DFT results

Q: What does r2SCAN+rVV10 with HSE06 band edges give for a cubic SrO (100)/orthorhombic CsPbBr3 (010) stack?
A: The valence offset (film less substrate) is -0.640 eV and the conduction offset (film less substrate) is 2.47 eV.

Q: What does HSE06 with r2SCAN's spin-orbit shift give for the Bi2Te3/Bi2Se3 vdW heterojunction?
A: The calculated lower sheet's gap is 0.915 eV.

Q: What does HSE06 + spin-orbit coupling give for AlSb/Hg0.1875Zn0.8125Se0.25Te0.75 on AlSb(110) (remark: this method failed a lab check: barrier for electrons)?
A: The electron barrier from the first layer into the second is -0.701 eV.

Task: estimate the r2SCAN+rVV10 result for a film of TiAl (101) on baddeleyite-type ZrO2 (−111) (remark: this method failed a lab check: a work of adhesion's change between two substrates).
Answer: work of separation 1.57 J/m², work of adhesion (at most twice the metal's surface energy) 1.57 J/m² and contact angle 104 degrees